DFT results

crystal  symmetry  theory  remark  result
ThNi9Si4  #141  DFT-r2SCAN  -  magnetic moment per atom 0.0 μB per atom
Co5Pd  #129  PBEsol+DMFT at 600 K with a fixed double counting, paramagnetic  -  DMFT gap in the paramagnetic phase 0.0 eV; mass enhancement m*/m from DFT+DMFT 3.7; Sommerfeld constant per formula unit calculated within DMFT 240.7 mJ/(mol K²); maximum root-mean-square z component of the instantaneous local moment in DMFT 1.84 μB; DMFT long-time local moment along one axis in the paramagnetic state, maximum over sites 1.5 μB
Hg  Fd-3m  DFT-PBE  -  magnetic moment per atom 0.0 μB per atom
ordered WTe1.5Se0.5  #160  r2SCAN+rVV10  -  calculated isolated monolayer bandgap 1.16 eV
NaNiF3  Pnma  r2SCAN+U  -  E_form -2.6 eV per atom
NaSb3O8  #148  DFT-r2SCAN  -  volume 11 Å³ per atom
Lu2ZnGeO6  P21/c  DFT-r2SCAN  -  mass per unit volume 9.01 g/cm^3; formation energy ΔE_cp relative to the most competing phases 39 meV atom⁻¹; cohesive energy 5.92 eV per atom
NaMn2H3O  #119  DFT-r2SCAN  -  magnetic moment per atom 0.0 μB per atom
Tl2Zn3Se4  Ibam  r2SCAN+rVV10  -  E_form -0.7 eV per atom
KAgF6  #148  DFT-r2SCAN  -  E_form -1.5 eV per atom
Co4Fe5Ge3O16  #8  r2SCAN+U  the magnetic order is undecided  largest local moment 3.91 μB; magnetization 0.95 T; lowest energy among non-FM spin configurations, referenced to FM -69 meV per magnetic atom
BaAgSb  #187  DFT-r2SCAN  -  magnetic moment per atom 0.0 μB per atom
CuCrF6  #2  r2SCAN+U  -  volume 12 Å³ per atom
KBaTa2S6  #164  DFT-HSE06  -  calculated bandgap 0.0 eV
RbVTcO5  #15  r2SCAN+U  -  mass per unit volume 4.56 g/cm^3
TlC8F  #143  r2SCAN+rVV10  -  mass per unit volume 4.67 g/cm^3; formation energy ΔE_cp relative to the most competing phases 35 meV atom⁻¹; cohesive energy 6.83 eV per atom